At the hybrid DFT (HSE06) level, Cr on Al's site in wurtzite AlN (space group P63mc) (charge 0, spin 3/2, about Cs symmetry, nucleus: Al with 4 N at 1.88 to 1.90 Å, 3.13 Å from the atom with the most spin, mean of 2 alike) (remark: the isotropic part lacks core polarization) shows a smallest-magnitude principal value of the ²⁷Al hyperfine tensor of 7.80 MHz, a principal ²⁷Al hyperfine coupling of second-largest magnitude of 8.10 MHz and an aluminum-27 A-tensor principal value with the largest magnitude of 10.3 MHz.
According to hybrid DFT (HSE06), a hafnium substitutional on aluminum next to a hafnium substitutional on aluminum in α-Al₂O₃ (space group No. 167) (charge -1, spin 1/2, about Ci symmetry, nucleus: Al with 6 O at 1.74 to 2.05 Å, 3.34 Å from the atom with the most spin, mean of 2 alike) (remark: the isotropic part lacks core polarization) has a smallest-magnitude principal value of the ²⁷Al hyperfine tensor of 19.6 MHz, a principal ²⁷Al hyperfine coupling of second-largest magnitude of 19.6 MHz and an aluminum-27 A-tensor principal value with the largest magnitude of 23.0 MHz.